Computed values

According to PET-MAD-S 1.6 (machine-learned potential), the (10-11) surface of In6Al7 (R-3m) (4.8 Å film) has a surface energy of 0.64 J/m^2.

According to GGA-PBEsol, a (10-10)-oriented Ti3N surface (R-3c) (d_slab = 7.3 Å) has a surface energy of 2.58 J/m^2.